Calculated properties

compound & case & functional & remark & result \\
\hline
a free-standing (111) film of 2 cation layers cut from polar orthorhombic (Pca21) HfO2 & polar axis c, with 4 H2O taken up on each face per 45 Å² cell & one-shot HSE06 on r²SCAN+rVV10 orbitals and geometries & not checked against measurements; some molecules are loosely bound and turn easily; sensitive to the arrangement of H; the k-mesh can miss a band edge & electron affinity χ of the positively poled surface, referenced to the bulk conduction band minimum 0.18 eV; electron affinity from the bulk CBM at the negative polar surface 0.57 eV \\
a free-standing (011) film of 3 cation layers cut from non-polar orthorhombic (Pbcn) Hf0.5Zr0.5O2 & indexed on a 4.9 × 5.7 × 5.2 Å cell, Hf and Zr in alternate planes, bare & one-shot HSE06 on r²SCAN+rVV10 orbitals and geometries & not checked against measurements; it may have no barrier to the lower form; only metastable; the k-mesh can miss a band edge & depth of the bulk conduction band minimum below the higher of the two surface vacuum levels 1.48 eV; depth of the bulk conduction band minimum below vacuum on the lower-vacuum-level side 1.05 eV \\
vacuum-separated ZrO2 (101) slab containing 3 cation planes and constructed from the tetragonal structure (space group P42/nmc) & 4 adsorbed H2O per face per 45 Å² surface unit cell, indices based on a 3.6 × 3.6 × 5.2 Å unit cell & one-shot HSE06 on r²SCAN+rVV10 orbitals and geometries & not checked against measurements; sensitive to the arrangement of H; the k-mesh can miss a band edge & χ (bulk CBM, two-surface average) 0.84 eV \\